{"formula": "MgAu12Zn6", "sg": "R-3", "xc": "r2SCAN", "minimum Au–Zn interatomic distance [Å]": 2.68, "minimum Mg–Au interatomic distance [Å]": 2.92}
{"formula": "orthorhombic Mg₂Pd₂Au", "sg": "No. 36", "xc": "r2SCAN", "minimum Mg–Pd interatomic distance [Å]": 2.63, "minimum Mg–Au interatomic distance [Å]": 2.73}
{"formula": "Cu5ZnGe", "sg": "C2/c", "xc": "r2SCAN", "minimum Cu–Ge interatomic distance [Å]": 2.38, "minimum Cu–Zn interatomic distance [Å]": 2.42, "shortest Cu–Cu bond length [Å]": 2.48}
{"formula": "monoclinic NiFe₅O₈", "sg": "No. 12", "xc": "r²SCAN+U", "minimum Fe–O interatomic distance [Å]": 1.88, "minimum Ni–O interatomic distance [Å]": 2.07}